DFT results

1. a free-standing (110) film of 4 cation layers cut from non-polar orthorhombic (Pbcn) HfO2, indexed on a 4.9 × 5.7 × 5.2 Å cell, with 3 H2O taken up on each face per 39 Å² cell: LDA on r²SCAN+rVV10 geometries (remark: not checked against measurements; some molecules are loosely bound and turn easily; sensitive to the arrangement of H) unsigned vacuum potential jump ΔV_vac between opposite faces 0.01 eV
2. substrate-free Hf0.5Zr0.5O2 film with a thickness of 8 cation layers, cut parallel to the (110) plane of the polar Pca21 crystal, polar c axis, alternating Hf/Zr planes, 1 × (O → NH) per 37 Å² surface cell on each side: HSE06 on r²SCAN+rVV10 geometries (remark: not checked against measurements; sensitive to the arrangement of H) unsigned vacuum potential jump ΔV_vac between opposite faces 0.00 eV, change in ionization potential relative to the bare film (from the bulk VBM, averaged over both surfaces) -0.12 eV
3. vacuum-separated ZrO2 (110) slab containing 4 cation planes and constructed from the nonpolar orthorhombic structure (space group Pbcn), Miller indices referred to a 5.0 × 5.6 × 5.2 Å cell, 3 H2O adsorbed per 39 Å² surface cell on each side: PBEsol on r²SCAN+rVV10 geometries (remark: not checked against measurements; the Pbcn crystal isn't quite a minimum; it may have no barrier to the lower form; some molecules are loosely bound and turn easily; sensitive to the arrangement of H; only metastable) unsigned vacuum potential jump ΔV_vac between opposite faces 0.00 eV